Within LAK, the scandium osmium carbide Sc<sub>3</sub>OsC<sub>4</sub> (space group Immm) (remark: not checked against measurements; the lattice has imaginary phonons at 295 K in one or more functionals) is found to have a ballistic conductance per area (across the (111) plane) of 0.446 ×10¹⁵ S/m² and a ballistic conductance per area (mean over all planes) of 0.407 ×10¹⁵ S/m². Within RPBE, LiRh3 (space group Imm2) (remark: not checked against measurements) is found to have a ballistic conductance per area (across the (111) plane) of 1.26 ×10¹⁵ S/m² and a ballistic conductance per area (mean over all planes) of 1.11 ×10¹⁵ S/m². Within DFT-HSE06, Lu7Pd2Te2 (space group Imm2) (r2SCAN structure, axes a < c < b) is found to have a ballistic conductance per area (across the (001) plane) of 0.133 ×10¹⁵ S/m², a ballistic conductance per area (across the (100) plane) of 0.465 ×10¹⁵ S/m², a ballistic conductance per area (across the (010) plane) of 0.0997 ×10¹⁵ S/m², a ballistic conductance per area (across the (110) plane) of 0.451 ×10¹⁵ S/m², a ballistic conductance per area (across the (101) plane) of 0.432 ×10¹⁵ S/m² and a ballistic conductance per area (across the (011) plane) of 0.129 ×10¹⁵ S/m². Within DFT-PBEsol, MoPt2-type Pt<sub>2</sub>W (remark: not checked against measurements) is found to have a ballistic conductance per area (across the (001) plane) of 0.540 ×10¹⁵ S/m², a ballistic conductance per area (across the (100) plane) of 1.23 ×10¹⁵ S/m², a ballistic conductance per area (across the (010) plane) of 0.733 ×10¹⁵ S/m², a ballistic conductance per area (across the (110) plane) of 1.08 ×10¹⁵ S/m², a ballistic conductance per area (across the (101) plane) of 1.18 ×10¹⁵ S/m² and a ballistic conductance per area (across the (011) plane) of 0.695 ×10¹⁵ S/m². Within TASK, the yttrium cobalt germanide YCoGe<sub>2</sub> (space group Cmcm) (remark: not checked against measurements) is found to have a ballistic conductance per area (across the (111) plane) of 0.652 ×10¹⁵ S/m² and a ballistic conductance per area (mean over all planes) of 0.554 ×10¹⁵ S/m². Within r2SCAN + SOC, LiIr3 (space group Imm2) (remark: not checked against measurements) is found to have a ballistic conductance per area (across the (001) plane) of 0.739 ×10¹⁵ S/m², a ballistic conductance per area (across the (100) plane) of 1.10 ×10¹⁵ S/m², a ballistic conductance per area (across the (010) plane) of 0.634 ×10¹⁵ S/m², a ballistic conductance per area (across the (110) plane) of 1.08 ×10¹⁵ S/m², a ballistic conductance per area (across the (101) plane) of 1.02 ×10¹⁵ S/m² and a ballistic conductance per area (across the (011) plane) of 0.745 ×10¹⁵ S/m².